Ba₂LaCu₃O₆ (space group P4/mmm, #123), neutral vacant Ba site, 24-atom simulation cell, with respect to the elemental phases / DFT (PBEsol) / defect formation energy 7.0 eV